Simulation summary

r²SCAN+rVV10 run on monolayer SiH stacked on monolayer ZrSSe (remark: unreliable, as it has next to no gap) finished: binding energy = 8.69 meV/Å², spacing = 2.73 Å, interface dipole = -0.0718 eV
r²SCAN+rVV10 run on monolayer WSSe stacked on monolayer ZrSeS finished: binding energy = 15.7 meV/Å², spacing = 3.46 Å, interface dipole = -0.0914 eV
r²SCAN+rVV10 run on monolayer HfS2 stacked on monolayer ZrS2 finished: binding energy = 13.7 meV/Å², spacing = 3.31 Å, interface dipole = -0.0228 eV
r²SCAN+rVV10 run on monolayer WS2 stacked on monolayer MoTe2 finished: binding energy = 17.4 meV/Å², spacing = 3.66 Å, interface dipole = 0.0561 eV
r²SCAN+rVV10 run on monolayer WSeTe stacked on monolayer WS2 finished: binding energy = 17.9 meV/Å², spacing = 3.69 Å, interface dipole = -0.0882 eV
r²SCAN+rVV10 run on monolayer WTeS stacked on monolayer PtSeTe finished: binding energy = 16.3 meV/Å², spacing = 3.52 Å, interface dipole = 0.157 eV
r²SCAN+rVV10 run on monolayer BiTeBr stacked on monolayer TeO2 finished: binding energy = 11.5 meV/Å², spacing = 3.09 Å, interface dipole = -0.0110 eV
r²SCAN+rVV10 run on monolayer SnSe2 stacked on monolayer MgAl2S4 finished: binding energy = 12.2 meV/Å², spacing = 3.57 Å, interface dipole = 0.0613 eV